Computed values

| formula | symmetry | theory | net spin moment [μB per atom] |
|---|---|---|---|
| NH4Lu2Be2F11 | #173 | r²SCAN | 0.00 |